[PET-MAD-S 1.6 (machine-learned potential)] Zr-Ag-Sn compound Zr5AgSn3 [P63/mcm]: elastic constant C44 = 46.11 GPa, Poisson's ratio (Hill average) = 0.263
[PET-OMat-S (machine-learned potential)] Co-Ga compound Co8Ga [I4/mmm]: elastic constant C44 = 120.8 GPa, Poisson's ratio (Hill average) = 0.285, longitudinal speed of sound in a polycrystal = 5.606 km/s, transverse speed of sound in a polycrystal = 3.072 km/s, elastic Debye temperature = 456.2 K
[PET-OMAD-S (machine-learned potential)] Ag-Cu compound Ag9Cu [P4/mmm]: elastic constant C44 = 57.36 GPa, Poisson's ratio (Hill average) = 0.350, longitudinal speed of sound in a polycrystal = 3.969 km/s, transverse speed of sound in a polycrystal = 1.904 km/s, elastic Debye temperature = 252.5 K
[PET-OMat-S (machine-learned potential)] Co-Pd-Ni compound Co2Pd2Ni [R3m]: elastic constant C44 = 61.38 GPa, Poisson's ratio (Hill average) = 0.320, longitudinal speed of sound in a polycrystal = 5.303 km/s, transverse speed of sound in a polycrystal = 2.727 km/s, elastic Debye temperature = 388.5 K
[PET-OMat-S (machine-learned potential)] Y2ZrN3 (yttrium zirconium nitride) [P-3m1]: elastic constant C44 = 136.5 GPa, Poisson's ratio (Hill average) = 0.205, longitudinal speed of sound in a polycrystal = 7.535 km/s, transverse speed of sound in a polycrystal = 4.588 km/s, elastic Debye temperature = 631.0 K
[PET-MAD-S 1.6 (machine-learned potential)] ordered In0.5Al0.5S [I4/mcm]: elastic constant C44 = 19.95 GPa, Poisson's ratio (Hill average) = 0.258, longitudinal speed of sound in a polycrystal = 4.332 km/s, transverse speed of sound in a polycrystal = 2.476 km/s, elastic Debye temperature = 288.1 K
[PET-OMat-S (machine-learned potential)] Fe-Pt-Ni compound Fe4Pt5Ni4 [I4/m]: elastic constant C44 = 131.8 GPa, Poisson's ratio (Hill average) = 0.018, longitudinal speed of sound in a polycrystal = 3.643 km/s, transverse speed of sound in a polycrystal = 2.552 km/s, elastic Debye temperature = 353.5 K
[DFT (PBEsol)] Sr2Pd2Ag [P4/mbm]: elastic constant C44 = 28.48 GPa, Poisson's ratio (Hill average) = 0.350, longitudinal speed of sound in a polycrystal = 3.392 km/s, transverse speed of sound in a polycrystal = 1.628 km/s, elastic Debye temperature = 189.8 K
[SevenNet-l3i5 (machine-learned potential)] Ti-Ni-Ga-Bi compound Ti2Ni2GaBi [I-42d]: elastic constant C44 = 18.49 GPa, highest zone-centre vibration of the computed cell = 269.1 cm⁻¹, Poisson's ratio (Hill average) = 0.385, longitudinal speed of sound in a polycrystal = 4.301 km/s, transverse speed of sound in a polycrystal = 1.860 km/s, elastic Debye temperature = 241.9 K
[PET-OMAD-S (machine-learned potential)] ordered Hf0.375Zr0.5Ti0.125N [P3m1]: elastic constant C44 = 131.6 GPa, Poisson's ratio (Hill average) = 0.247
[PET-OMat-S (machine-learned potential)] NiAgCu3 [R3m]: elastic constant C44 = 40.38 GPa, Poisson's ratio (Hill average) = 0.345, longitudinal speed of sound in a polycrystal = 4.676 km/s, transverse speed of sound in a polycrystal = 2.275 km/s, elastic Debye temperature = 324.8 K
[PET-MAD-S 1.6 (machine-learned potential)] Ca-Zn-Al compound CaZn3Al [I4mm]: elastic constant C44 = 25.46 GPa, Poisson's ratio (Hill average) = 0.316, longitudinal speed of sound in a polycrystal = 4.516 km/s, transverse speed of sound in a polycrystal = 2.341 km/s, elastic Debye temperature = 292.9 K
[MACE-MPA-0 (machine-learned potential)] Cu3AgAl4O8 (copper silver aluminum oxide) [R-3m]: elastic constant C44 = 36.73 GPa, highest zone-centre vibration of the computed cell = 698.5 cm⁻¹, energy of mixing from CuAlO2 and AgAlO2 in the R-3m structure = 15.58 meV/atom, Poisson's ratio (Hill average) = 0.306, longitudinal speed of sound in a polycrystal = 7.077 km/s, transverse speed of sound in a polycrystal = 3.740 km/s
[PET-MAD-S 1.6 (machine-learned potential)] RbNaCd2Bi2 [P4mm]: elastic constant C44 = 6.71 GPa, Poisson's ratio (Hill average) = 0.284, longitudinal speed of sound in a polycrystal = 2.247 km/s, transverse speed of sound in a polycrystal = 1.235 km/s, elastic Debye temperature = 126.5 K
[PET-OMat-S (machine-learned potential)] CaYS2 (calcium yttrium sulfide) [P4/mmm]: elastic constant C44 = 35.57 GPa, Poisson's ratio (Hill average) = 0.238, longitudinal speed of sound in a polycrystal = 6.147 km/s, transverse speed of sound in a polycrystal = 3.605 km/s, elastic Debye temperature = 425.3 K
[PET-OMat-S (machine-learned potential)] Ta-W-Mo compound TaW2Mo [P4mm]: elastic constant C44 = 93.53 GPa, Poisson's ratio (Hill average) = 0.322, longitudinal speed of sound in a polycrystal = 4.955 km/s, transverse speed of sound in a polycrystal = 2.537 km/s, elastic Debye temperature = 332.4 K